DFT results

| compound | space group | theory | lowest optical phonon at the zone centre (negative if imaginary) [cm⁻¹] |
|---|---|---|---|
| TaVS4 | P2/c, monoclinic | PBEsol | 57.04 |
| Ir2NiCuAl4 | Amm2 | PET-OMat-S (machine-learned potential) | 86.47 |